(010)-oriented perovskite IrO3Sr surface (Pnma) / r2SCAN / E_surf 1.28 J m⁻²
(011)-oriented BBeMo2 surface (Amm2) / r2SCAN / E_surf 3.62 J m⁻²
(20-25)-oriented Ni2Si3 surface (P6_3/mmc), NSP calculation / r2SCAN / E_surf 1.73 J m⁻²
(011)-oriented Li2Mg10Sr surface (Fmmm) / r2SCAN / E_surf 0.73 J m⁻²
tantalum digermanide (TaGe2) (Pnma), (210) surface plane / r2SCAN (remark: perhaps lowered by a distortion) / E_surf 1.47 J m⁻²
(130)-oriented Hf6NZr3 surface (Cmc2_1) / r2SCAN / E_surf 1.89 J m⁻²
(10-1)-oriented Ag2Ba2Te3 surface (C2/m) / r2SCAN / E_surf 0.26 J m⁻²
(001)-oriented Ba3Ca2O12SrW2 surface (P1) / r2SCAN (remark: may be polar) / E_surf 1.81 J m⁻²
(111)-oriented double perovskite Ba2MgMoO6 surface / r2SCAN / E_surf 1.22 J m⁻²
(023)-oriented Co2Te2Y5 surface (Cmcm) / r2SCAN / E_surf 0.80 J m⁻²
(10-13)-oriented Ni2In-type AlZr2 surface / r2SCAN+rVV10 / E_surf 2.13 J m⁻²
MnSi2 (P4/mmm), (101) surface, no spin / r2SCAN / E_surf 1.87 J m⁻²